{"compound": "Cmcm CaSO4(001) on I-42d CuGaS2(101), fit 2", "method": "r²SCAN+rVV10", "work of interfacial separation [J/m^2]": 0.476, "closest atomic contact across the interface [Å]": 2.04, "dipole potential step across the interface [eV]": -0.981}
{"compound": "Cmcm ScGe(010) on Amm2 SrNb6O16(010)", "method": "r²SCAN+rVV10", "closest atomic contact across the interface [Å]": 2.12, "dipole potential step across the interface [eV]": -2.46}
{"compound": "La2MgNi16", "space_group": "R3m", "method": "r2SCAN", "net spin moment [μB per atom]": 0.37}
{"compound": "bilayer with Mo0.5W0.5S2 on top of HfSe2", "method": "r²SCAN+rVV10 with HSE06 band edges", "remark": "this method failed a lab check: barrier for holes", "VBO (HfSe2 relative to Mo0.5W0.5S2) [eV]": 0.182}
{"compound": "Sr-ended SrSnO3(010)/Au(111) interface", "method": "r²SCAN+rVV10 with HSE06 band edges", "E_c − E_F at the interface [eV]": 1.68}
{"compound": "R-3 CrGeTe3(0001) on P63/mmc MoTe2(0001)", "method": "r²SCAN+rVV10", "work of interfacial separation [J/m^2]": 0.281, "closest atomic contact across the interface [Å]": 3.87, "dipole potential step across the interface [eV]": 0.108}
{"compound": "LiNi4Zn8", "space_group": "I4/mmm", "method": "r2SCAN", "calculated density [g/cm³]": 7.28, "formation energy ΔE_cp relative to the most competing phases [meV atom⁻¹]": 1, "E_coh per atom [eV per atom]": 2.68, "DOS at E_F [per eV per atom]": 0.38}
{"compound": "Fm-3m ErSb(100) on Fm-3m Au(111), fit 3", "method": "r²SCAN+rVV10", "work of interfacial separation [J/m^2]": 1.62, "closest atomic contact across the interface [Å]": 2.72, "contact potential difference [eV]": -1.08}
{"compound": "Fm-3m YP(100) on P21/c La2SiO5(10-1)", "method": "r²SCAN+rVV10", "closest atomic contact across the interface [Å]": 2.24, "dipole potential step across the interface [eV]": 0.682}
{"compound": "face-centered cubic Pt(110)/tetragonal TaTe4(110) interface", "method": "r²SCAN+rVV10", "work of interfacial separation [J/m^2]": 1.99, "closest atomic contact across the interface [Å]": 2.50, "contact potential difference [eV]": 1.59}
{"compound": "HfS3 bilayer", "method": "r²SCAN+rVV10", "remark": "this method failed a lab check: work of separation", "interlayer separation energy [J/m^2]": 0.330}
{"compound": "monoclinic InTaO4(110) deposited on rhombohedral Ba3W2O9(01-12)", "method": "r²SCAN+rVV10 with HSE06 band edges", "VBO (InTaO4 relative to Ba3W2O9) [eV]": 0.0105, "CBO (InTaO4 relative to Ba3W2O9) [eV]": 0.446}
{"compound": "cubic MgPd(110)/tetragonal BiOF(001) interface", "method": "r²SCAN+rVV10", "closest atomic contact across the interface [Å]": 2.00, "dipole potential step across the interface [eV]": 0.741}
{"compound": "orthorhombic Sb2Se3(100)/monoclinic Gd3BiO3(100) interface", "method": "r²SCAN+rVV10", "work of interfacial separation [J/m^2]": 0.773, "closest atomic contact across the interface [Å]": 2.91, "dipole potential step across the interface [eV]": 0.950}
{"compound": "Im-3 IrP3(100) on Pm-3m BaSnO3(100)", "method": "r²SCAN+rVV10 with HSE06 band edges", "VBO (IrP3 relative to BaSnO3) [eV]": 3.19, "CBO (IrP3 relative to BaSnO3) [eV]": 1.31}
{"compound": "body-centered cubic Li(111)/hexagonal MoS2(0001) interface", "method": "r²SCAN+rVV10", "closest atomic contact across the interface [Å]": 2.41, "dipole potential step across the interface [eV]": -1.87}
{"compound": "D03 LaMg3(100)/monoclinic Y2MoO6(100) interface", "method": "r²SCAN+rVV10", "closest atomic contact across the interface [Å]": 1.95, "dipole potential step across the interface [eV]": -0.837}
{"compound": "Fm-3m LiCl(100) on I4/mcm BaTe2(100)", "method": "r²SCAN+rVV10", "work of interfacial separation [J/m^2]": 0.246, "closest atomic contact across the interface [Å]": 2.95, "dipole potential step across the interface [eV]": -0.942}
{"compound": "Fm-3m BaO(100) on F-43m GaSb(100)", "method": "r²SCAN+rVV10", "work of interfacial separation [J/m^2]": 0.841, "closest atomic contact across the interface [Å]": 1.89, "dipole potential step across the interface [eV]": -3.21}
{"compound": "bilayer with MoSSe on top of MoTeSe", "method": "r²SCAN+rVV10 with HSE06 band edges", "remark": "this method failed a lab check: barrier for holes", "VBO (MoTeSe relative to MoSSe) [eV]": -0.165}
{"compound": "tetragonal ZnP2(001) deposited on rhombohedral Sb2Te3(0001)", "method": "r²SCAN+rVV10 with HSE06 band edges", "VBO (ZnP2 relative to Sb2Te3) [eV]": -0.427, "CBO (ZnP2 relative to Sb2Te3) [eV]": 1.49}
{"compound": "cubic PbTe(100) deposited on tetragonal Ba2HfS4(001)", "method": "r²SCAN+rVV10 with HSE06 band edges", "VBO (PbTe relative to Ba2HfS4) [eV]": 1.17, "CBO (PbTe relative to Ba2HfS4) [eV]": -0.0697}
{"compound": "LiCl(001)/Hf(0001) interface", "method": "r²SCAN+rVV10", "remark": "this method failed a lab check: a work of adhesion's change between two substrates", "work of separation (WoS) [J/m^2]": 0.440, "interfacial work of adhesion (bounded above by 2γ of the metal) [J/m^2]": 0.444, "contact angle [°]": 143}
{"compound": "1T-PtTe2(0001)/hexagonal WS2(0001) interface", "method": "r²SCAN+rVV10", "remark": "this method failed a lab check: work of separation", "work of interfacial separation [J/m^2]": 0.290}